First-principles data

r²SCAN ΔSCF gives the metal atom (of those within 4 Å) whose 1s level changes most at interstitial H (charge +1) in melt-quenched amorphous InGaZnO4 (quench rate 270 K/ps) (remark: not checked against measurements; a learned potential made the glass; most sites include a lasting rearrangement of the glass) a site-to-site variation (1σ) in the In 3d core-level shift across the 9 sites where the atom in question is In of 0.23 eV.